Q: What does r2SCAN+rVV10 give for C5H4Cl2N2O (Pna21)?
A: The E(VB) − E(VB−1) is 0.00 eV.

Q: What does r2SCAN+rVV10 give for WMoSe4 (P-6m2)?
A: The E(VB) − E(VB−1) is 0.37 eV.

Task: estimate the DFT (r2SCAN) result for cubic MgZrF6.
Answer: E(VB) − E(VB−1) 0.00 eV

Q: What does DFT (r2SCAN) give for BeGaF5 (C2/c)?
A: The E(VB) − E(VB−1) is 0.09 eV.

Q: What does DFT (r2SCAN) give for LaCrO4F (C2/m)?
A: The E(VB) − E(VB−1) is 0.17 eV.

Q: What does r2SCAN+rVV10 give for Tl3NbSe3S (R3m)?
A: The E(VB) − E(VB−1) is 0.35 eV.

Task: estimate the DFT (r2SCAN) result for TlAtO3 (R3m).
Answer: E(VB) − E(VB−1) 0.91 eV

Q: What does DFT (r2SCAN) give for (H3O)BePO4 (Pna21)?
A: The E(VB) − E(VB−1) is 0.00 eV.

Q: What does r2SCAN+rVV10 give for NbSbF10 (P-1)?
A: The E(VB) − E(VB−1) is 0.00 eV.

Task: estimate the DFT (r2SCAN) result for MgGa2TeS6 (C2/c).
Answer: E(VB) − E(VB−1) 0.05 eV

Q: What does r2SCAN+rVV10 give for Sr4SbSe2Cl (I4/mmm)?
A: The E(VB) − E(VB−1) is 0.00 eV.

Task: estimate the r2SCAN+rVV10 result for KErIn2Br6 (R3).
Answer: E(VB) − E(VB−1) 0.22 eV

Q: What does DFT (r2SCAN) give for RbIrPbH6 (P3m1)?
A: The E(VB) − E(VB−1) is 0.75 eV.

Task: estimate the r2SCAN+rVV10 result for Rb2PbHfTe4 (P2/m).
Answer: E(VB) − E(VB−1) 0.21 eV

Q: What does r2SCAN+rVV10 give for As2Te2S (R-3m)?
A: The E(VB) − E(VB−1) is 0.50 eV.

Q: What does DFT (r2SCAN) give for Pd2OF2 (I41/amd)?
A: The E(VB) − E(VB−1) is 0.00 eV.

Task: estimate the DFT (r2SCAN) result for HoWO4Br (P-1).
Answer: E(VB) − E(VB−1) 0.53 eV

Q: What does r2SCAN+rVV10 give for C22H24O2 (P-1)?
A: The E(VB) − E(VB−1) is 0.13 eV.

Task: estimate the DFT (r2SCAN) result for Ba2Ti3Ta4O18 (P21/c).
Answer: E(VB) − E(VB−1) 0.00 eV

Q: What does DFT (r2SCAN) give for Ce2AsON (P3m1)?
A: The E(VB) − E(VB−1) is 0.00 eV.

Q: What does DFT (r2SCAN) give for Mg2Ti3O8 (P63mc)?
A: The E(VB) − E(VB−1) is 0.00 eV.

Task: estimate the r2SCAN+rVV10 result for RbZnSbCl6 (P312).
Answer: E(VB) − E(VB−1) 1.11 eV

Q: What does DFT (r2SCAN) give for Pb4GaSb3O13 (R3m)?
A: The E(VB) − E(VB−1) is 0.00 eV.

Task: estimate the DFT (r2SCAN) result for Ba6Sc2Ga4O15 (P2/c).
Answer: E(VB) − E(VB−1) 0.00 eV

Q: What does r2SCAN+rVV10 give for Na2Sr2US6 (C2/m)?
A: The E(VB) − E(VB−1) is 0.25 eV.

Q: What does r2SCAN+rVV10 give for WMo3Te2Se6 (P-6m2)?
A: The E(VB) − E(VB−1) is 1.09 eV.

Task: estimate the DFT (r2SCAN) result for Na3Sr2PaO6 (C2/m).
Answer: E(VB) − E(VB−1) 0.00 eV

Task: estimate the r2SCAN+rVV10 result for AlAsS4 (P222).
Answer: E(VB) − E(VB−1) 0.37 eV

Task: estimate the r2SCAN+rVV10 result for C8H9N3O3 (P21).
Answer: E(VB) − E(VB−1) 0.27 eV

Task: estimate the r2SCAN+rVV10 result for monoclinic CsSnCl3 (P21/c).
Answer: E(VB) − E(VB−1) 0.00 eV

Q: What does DFT (r2SCAN) give for Ba8Bi4Zr3O24 (I4/mmm)?
A: The E(VB) − E(VB−1) is 0.00 eV.

Q: What does DFT (r2SCAN) give for MgNbOsAl (F-43m)?
A: The E(VB) − E(VB−1) is 0.00 eV.